S-substituted N dangling bond (three Ga back-bonds) near the Si₃N₄/polar GaN interface, 1.0 Å deep in GaN, interface 2, N-face (000-1) GaN/Si₃N₄; HISS (remark: one site in one model; the carrier is trapped on other atoms nearby; the same calculation in HSE06 missed its lab check); Et − Ev (+2/+1), GaN 0.84 eV
N vacancy with added O near the SiO₂/GaN(1-100) interface, located in GaN, interface 1 at a distance of 0.5 Å; HSE06 (remark: one site in one model; a metastable level; this method missed its lab check); Et − Ev (+1/0), GaN 3.15 eV; Et − Ev (0/-1), GaN 2.72 eV
near-interfacial nitrogen vacancy in the HfO₂/GaN(0001) system, d = 4.1 Å from interface 1 into GaN, (0001) Ga-face of GaN abutting HfO₂, NN: 4 Ga; HSE06 (remark: one site in one model; a metastable level; this method missed its lab check); Et − Ev (+3/+2), GaN 0.63 eV; (+3/+2) charge transition level below the CBM of GaN 2.58 eV; defect level (+3/+2) above EV of a-HfO₂ 1.72 eV; trap depth below the conduction band of amorphous HfO₂, +3/+2 transition 3.83 eV; Et − Ev (+2/+1), GaN 0.49 eV; (+2/+1) charge transition level below the CBM of GaN 2.72 eV
interstitial O near the interface of Al2SiO5 on GaN(0001), 4.6 Å into the amorphous Al2SiO5 from interface 2, the N face, (000-1), of GaN against Al2SiO5, bonded to 2 Al + 1 O at charge 0, bonded to 2 Al at charge -2; TASK (remark: one site in one model; includes a wider rearrangement of the stack; the defect moves or rebonds away from this site; its depth differs with its charge; the same calculation in HSE06 missed its lab check); Et − Ev (0/-2), GaN 0.31 eV
N vacancy with 2 H atoms added near the interface between Al₂O₃ and GaN(0001), 1.5 Å deep in GaN, interface 1, Ga-face (0001) GaN/Al₂O₃; TASK (remark: one site in one model; the passivant doesn't stay bonded at the defect; the defect moves or rebonds away from this site; includes a wider rearrangement of the stack; its depth differs with its charge; the same calculation in HSE06 missed its lab check); Et − Ev (+5/+3), GaN 0.93 eV; Et − Ev (+3/+1), GaN 1.13 eV